Computed values

At the DFT-r2SCAN level, C1 Cs1 N1 O1 (space group R3m) (remark: doubtful) shows a mh* (harmonic average over directions) of 3.051 m₀.
At the DFT-PBEsol level, Ca1 Li2 Si1 (space group F-43m) (remark: doubtful: the gap is so narrow that the bands may be inverted) shows a mh* (harmonic average over directions) of 0.613 m₀.
According to DFT-PBEsol, Na2HgSiSSe3 (space group Cm) (remark: doubtful) has a mh* (harmonic average over directions) of 0.880 m₀.
According to TPSS, scandium niobate (space group Pnc2) (remark: doubtful) has a mh* (harmonic average over directions) of 2.892 m₀.
According to DFT (LDA), ordered CdTe0.75Se0.25 (space group P-43m) has a mh* (harmonic average over directions) of 0.130 m₀ and a mixing energy relative to CdTe and CdSe in the F-43m structure of 10.27 meV per atom.
According to DFT-r2SCAN, AlB7P8 (space group P3m1) has a mh* (harmonic average over directions) of 0.350 m₀, a max. Γ phonon freq. (computed cell) of 775.2 cm-1 and a mixing energy relative to BP and AlP in the P63mc structure of 151.9 meV per atom.
According to DFT-r2SCAN, Bi2 Mg1 Rb2 Sr1 (space group P-4m2) (remark: doubtful) has a mh* (harmonic average over directions) of 2.049 m₀.
According to DFT-PBEsol, Ge1 Hf1 N4 Pb2 (space group Cm) has a mh* (harmonic average over directions) of 0.763 m₀, a Hill shear modulus of 45.15 GPa, a Young's modulus E in the Hill approximation of 115.8 GPa, a Poisson's ratio from the Hill-averaged bulk and shear moduli of 0.282 and a longitudinal sound speed in the polycrystalline material of 3.997 km/s.
According to r2SCAN+rVV10, FrPdH (space group Cmcm) (remark: doubtful) has a mh* (harmonic average over directions) of 1.428 m₀.
At the LMBJ level, O3 Pd1 Sr1 (space group C2/m) shows a mh* (harmonic average over directions) of 2.951 m₀.
According to TASK, K1 Li1 Mg1 Te2 (space group I-4m2) has a mh* (harmonic average over directions) of 0.714 m₀.
According to DFT-HSE06, Ag2ZnSiS2TeSe (space group Cm) has a mh* (harmonic average over directions) of 0.574 m₀ and a mixing energy relative to Ag2ZnSiS2Se2 and Ag2ZnSiS2Te2 in the Fmm2 structure of -1.127 meV per atom.